tetragonal NiRuW2(100) (space group I4/mmm), d_slab = 3.8 Å
functional: r2SCAN+rVV10
surface energy: 3.5 J/m2

Zr2TiN (space group Immm), (010) surface, 6.1 Å film
functional: r2SCAN
surface energy: 1.9 J/m2